Simulation summary

[GGA-PBE] ordered In0.2Ga0.6Al0.2Sb (space group Imm2, no. 44), neutral Ga vacancy defect (site 1 of 3), pure-element reservoirs, 30-atom supercell: energy of formation = 2.23 eV
[rev-vdW-DF2] ordered W0.5Mo0.5Te2 (space group Pmn21, no. 31): mean atomic volume = 26.8 Å^3/atom